With DFT-PBEsol, we obtain for neutral In on the Ga site (site 3 of 6) in In2Ga6P3As5 (space group P1) (32-site supercell, all Δμ = 0 relative to the elemental phases) a formation energy of 0.4 eV.
Calculations on a neutral As vacancy (site 1 of 3) in Ba2Ag6As5 (space group I4/mmm) (26-site supercell, all Δμ = 0 relative to the elemental phases) with DFT-HSE06 (remark: doubtful: it includes the strain energy of another functional's geometry) yield a formation energy of 1.3 eV.
With DFT-r2SCAN, we obtain for a neutral Mn vacancy in Rb2MnCl5Br (space group I4mm) (36-atom cell, from the pure elements) a formation energy of 6.3 eV.
With N12, we obtain for neutral Cu at an interstitial site in ScBi3Sb2Te9 (space group P3m1) (45-site supercell, all Δμ = 0 relative to the elemental phases) (remark: doubtful: it includes the strain energy of another functional's geometry) a formation energy of 0.5 eV.
With DFT-PBEsol, we obtain for a neutral Sb vacancy (site 2 of 2) in In2PSb (space group Ima2) (32-site supercell, all Δμ = 0 relative to the elemental phases) a formation energy of 1.6 eV.
Calculations on a neutral F vacancy in Cs2CaMnF6 (space group Fm-3m) (30-site supercell, all Δμ = 0 relative to the elemental phases) with DFT-HSE06 (remark: doubtful: the run may have ended in a false, metastable or unconverged electronic or spin state) yield a formation energy of 6.4 eV.
With r2SCAN+rVV10, we obtain for a neutral Sn vacancy (4-fold site) in PdAu3In3Sn3 (space group P3m1) (30-site supercell, all Δμ = 0 relative to the elemental phases) a formation energy of 1.2 eV.
With DFT-r2SCAN, we obtain for a neutral Ni interstitial in Ra2IrNiO6 (space group Fm-3m) (30-atom cell, from the pure elements) a formation energy of 2.2 eV.
Calculations on a neutral Ti vacancy in TiMnFe4 (space group F-43m) (24-atom cell, from the pure elements) with DFT-PBEsol (remark: doubtful) yield a formation energy of 5.3 eV.
With DFT-r2SCAN, we obtain for neutral Hf on the Sn site in HfZrSn (space group Pnma) (24-site supercell, all Δμ = 0 relative to the elemental phases) a formation energy of 1.7 eV.
Calculations on neutral Zn on the Cu site (4-fold site) in Cu5ZnO8 (space group F-43m) (28-site supercell, all Δμ = 0 relative to the elemental phases) with DFT-PBEsol yield a formation energy of -1.7 eV.
Calculations on neutral S on the Pb site in PbCdSnS3 (space group P3m1) (24-site supercell, all Δμ = 0 relative to the elemental phases) with SCAN (remark: doubtful: it includes the strain energy of another functional's geometry) yield a formation energy of 1.5 eV.
With LAK, we obtain for a neutral C interstitial in HfVAl2 (space group P4/mmm) (32-atom cell, from the pure elements) (remark: doubtful: it includes the strain energy of another functional's geometry) a formation energy of 0.3 eV.
With DFT-HSE06, we obtain for a neutral Ti vacancy (next to 3 N) in Ti4Si2CN (space group P-3m1) (32-site supercell, all Δμ = 0 relative to the elemental phases) (remark: doubtful: it includes the strain energy of another functional's geometry) a formation energy of 3.2 eV.
Calculations on a neutral Pd-on-Zr antisite (14-fold site) in Zr3Pd4P4 (space group Immm) (33-atom cell, from the pure elements) with PET-OMat-S (machine-learned potential) yield a formation energy of 2.7 eV.
With rVV10, we obtain for a neutral S interstitial in HfTiS4 (space group P21/m) (36-atom cell, from the pure elements) a formation energy of 0.9 eV.
With DFT-PBEsol, we obtain for neutral Pt on the Mn site (site 2 of 2) in Mn3PtN (space group P-4m2) (40-site supercell, all Δμ = 0 relative to the elemental phases) a formation energy of 1.3 eV.
Calculations on neutral Ir on the Fe site in Fe2Ir9Rh (space group P4/mmm) (48-site supercell, all Δμ = 0 relative to the elemental phases) with MACE-MPA-0 (machine-learned potential) yield a formation energy of 0.1 eV.
With DFT (LDA), we obtain for a neutral Zr vacancy in ZrCrB (space group P4/nmm) (24-site supercell, all Δμ = 0 relative to the elemental phases) (remark: doubtful: it includes the strain energy of another functional's geometry) a formation energy of 5.3 eV.
With SevenNet-0 (machine-learned potential), we obtain for neutral H at an interstitial site in Ca2Rh3As (space group R-3m) (24-site supercell, all Δμ = 0 relative to the elemental phases) a formation energy of -0.5 eV.
Calculations on neutral In on the Li site (site 2 of 2) in Li2In2SiS6 (space group Cc) (44-site supercell, all Δμ = 0 relative to the elemental phases) with DFT-HSE06 yield a formation energy of 2.7 eV.
Calculations on a neutral Se vacancy (next to 1 Cd and 3 Zn) in CdZn2Se2Te (space group Cm) (36-atom cell, from the pure elements) with DFT-HSE06 (remark: doubtful: it includes the strain energy of another functional's geometry) yield a formation energy of 3.4 eV.
With DFT-PBEsol, we obtain for a neutral O vacancy (site 3 of 5) in Lu2Si2O7 (space group P21/m) (44-site supercell, all Δμ = 0 relative to the elemental phases) a formation energy of 5.5 eV.
Calculations on a neutral Sb vacancy (site 2 of 2) in ScBiSb2Te6 (space group Cm) (30-site supercell, all Δμ = 0 relative to the elemental phases) with r2SCAN+D3(BJ) yield a formation energy of 1.7 eV.
With r2SCAN+rVV10, we obtain for neutral B at an interstitial site in Pd3Pb2Te2 (space group Pmmn) (28-site supercell, all Δμ = 0 relative to the elemental phases) (remark: doubtful: it includes the strain energy of another functional's geometry) a formation energy of 1.8 eV.
With DFT-r2SCAN, we obtain for a neutral Pt vacancy (next to 4 Pt and 8 V) in V3Pt4Ni (space group Pmmm) (32-site supercell, all Δμ = 0 relative to the elemental phases) a formation energy of 3.0 eV.
With DFT-r2SCAN, we obtain for a neutral Cs vacancy in CsSnFBr2 (space group P-1) (30-atom cell, from the pure elements) a formation energy of 4.4 eV.
Calculations on neutral Li at an interstitial site in VB2F8 (space group C2/m) (33-site supercell, all Δμ = 0 relative to the elemental phases) with r2SCAN+rVV10 (remark: doubtful: it includes the strain energy of another functional's geometry) yield a formation energy of -0.2 eV.
Calculations on a neutral Ca interstitial in CaLa3Te4 (space group Cmmm) (32-site supercell, all Δμ = 0 relative to the elemental phases) with optB88-vdW (remark: doubtful: it includes the strain energy of another functional's geometry) yield a formation energy of 2.8 eV.
Calculations on neutral H at an interstitial site in Ti3Cu2Al (space group P4/mmm) (24-site supercell, all Δμ = 0 relative to the elemental phases) with AM05 (remark: doubtful: it includes the strain energy of another functional's geometry) yield a formation energy of -0.4 eV.
Calculations on a neutral C interstitial in HfTi3Al2C2 (space group P3m1) (32-site supercell, all Δμ = 0 relative to the elemental phases) with r2SCAN+SOC yield a formation energy of 1.0 eV.
Calculations on a neutral Ru vacancy (site 2 of 3) in CrRu5Si4 (space group P4/mmm) (40-site supercell, all Δμ = 0 relative to the elemental phases) with PET-OMat-S (machine-learned potential) (remark: not the ground state) yield a formation energy of 2.1 eV.